Calculated properties

Q: What does DFT-HSE06 give for a 2D slab of SnS2 (bilayer, one layer rotated by 180°, S over deeper-lying S)?
A: The calculated direct band gap is 2.506 eV.

Task: estimate the DFT-r2SCAN result for YHO2 (#11).
Answer: density ρ 4.590 g/cm³, average distance from each atom to its closest neighbor 1.616 Å, lattice parameter a 4.305 Å, b-axis length 3.636 Å, cell parameter along the c axis 5.960 Å and lattice parameter β (conventional cell) 109.0 degrees

Task: estimate the mBJ result for ZnMgTe2 (#115).
Answer: calculated band gap 2.69 eV

Q: What does DFT-PBEsol give for Ni2PtRuSi2Ge2 (#1) ((2,2) superlattice)?
A: The density of electronic states g(E) within roughly 0.4 eV on either side of the Fermi level is 0.282 states/eV per atom.

Task: estimate the GFN1-xTB (tight binding) result for Ga3Al3P2As4 (#31) ((2,2) superlattice).
Answer: bulk modulus B 64 GPa

Task: estimate the PBE+D3(BJ) result for SbTaC2 (P63mc).
Answer: mean atomic volume 17.7 Å³/atom

Task: estimate the vdW-DF-cx result for InBN2 (#156).
Answer: hole effective mass (harmonic mean over directions) 0.366 m0

Task: estimate the HSEsol result for a sheet of BiAsSe2Te (two layers, parallel, Te over Se) (remark: doubtful).
Answer: EA 5.35 eV

Q: What does PET-OMAD-S+D3(BJ) (machine-learned potential) give for a 2D slab of BiScSe2Te (0°-stacked bilayer with Te directly above non-interfacial Se)?
A: The bilayer binding energy is 0.740 J m-2.

Task: estimate the DFT-PBEsol result for SnBa2GeO6 (#123) ((2,2) superlattice) (remark: doubtful).
Answer: density of electronic states g(E) within roughly 0.4 eV on either side of the Fermi level 0.028 states/eV per atom

Task: estimate the DFT-PBEsol result for Pd2SiGe (#26) ((1,1) superlattice).
Answer: mean atomic volume 15.2 Å³/atom

Q: What does LDA (VWN) give for Mn2S2TeSe (P2/m) (2 + 2 superlattice)?
A: The net magnetization is 0.88 Bohr magnetons per atom.

Task: estimate the DFT-PBEsol result for SnSr6GeO2 (#51) ((2,2) superlattice).
Answer: density ρ 4.844 g/cm³, average distance from each atom to its closest neighbor 2.722 Å, lattice parameter a 7.137 Å, b-axis length 5.047 Å, cell parameter along the c axis 14.26 Å and avg. distance from Sn to its 12 NNs 3.587 Å

Task: estimate the DFT-PBE result for AuPt (#67) ((4,4) superlattice).
Answer: mean atomic volume 17.0 Å³/atom

Task: estimate the revPBE result for WTaCN (#156) ((1,1) superlattice).
Answer: density of electronic states g(E) within roughly 0.4 eV on either side of the Fermi level 0.263 states/eV per atom

Task: estimate the DFT (LDA) result for Zn2CdMgO4 (#123) ((1,1) superlattice).
Answer: formation enthalpy -1.84 eV/atom